formula, symmetry, case, method, remark, result
calcite-type GaBO₃, -, "neutral Vac_B, 40-atom cell, μi = μi(pure element)", GGA-PBE, -, formation energy 10.23 eV
tetragonal Mn₂SeTe, #99, "2D sheet, 2-layer", rev-vdW-DF2, doubtful, work function 4.25 eV
cubic Cs₂CaHgF₆, #225, -, GGA-PBE, -, hole mass (harmonic mean over directions) 1.716 m_e; shear modulus (Hill average) 18.75 GPa; Young's modulus (Hill average) 49.83 GPa; highest zone-centre vibration of the computed cell 427.5 cm⁻¹; energy of mixing from CsHgF3 and CsCaF3 in the Pm-3m structure 1.873 meV/atom
orthorhombic TaNbAsP, #44, -, PET-OMat-S (machine-learned potential), -, bulk modulus 181 GPa
orthorhombic InBi, #71, -, r²SCAN, -, density of states within about 0.4 eV of the Fermi level 0.444 states/eV per atom
rhombohedral Cu₅Zn₂(112̄0), #166, d_slab = 5.3 Å, GGA-PBEsol, -, work function 4.01 eV
orthorhombic Ni₂GeSi(010), #26, d_slab = 16.8 Å, LDA, -, mean distance to the nearest neighbour 2.264 Å; distance between the film's outermost nuclei 15.35 Å; shortest distance between two atoms 2.194 Å
tetragonal CoCu₂(001), #139, d_slab = 16.5 Å, GGA-PBEsol, -, surface energy 1.83 J/m²
orthorhombic TiSi₃O₈, #65, "neutral Vac_O (site 2 of 3), calculated in a cell of 24 atoms", PBE0, doubtful, computed widest gap near the Fermi level 2.786 eV
orthorhombic SnGeO₄, #30, "neutral Vac_Ge, calculated in a cell of 24 atoms", GGA-PBEsol, -, mean outward shift of the defect site's first shell of neighbours 0.096 Å; largest shift of a host atom 0.309 Å
MnP-type IrSi, -, -, LDA, -, density of states within about 0.4 eV of the Fermi level 0.370 states/eV per atom
monoclinic As₂Se₃, #12, "2D sheet, 2-layer", LDA, -, electron affinity 4.48 eV